Calculated properties

DFT-r2SCAN run on tetragonal MgTi2FeIr2Ga2 (space group P-4m2) finished: Ti 3d projected DOS at the Fermi level (states/eV per Ti atom) = 0.51, Fe 3d projected DOS at the Fermi level (states/eV per Fe atom) = 1.37, Ir 5d projected DOS at the Fermi level (states/eV per Ir atom) = 0.28, Ga 4s projected DOS at the Fermi level (states/eV per Ga atom) = 0.025, Ga 4p projected DOS at the Fermi level (states/eV per Ga atom) = 0.19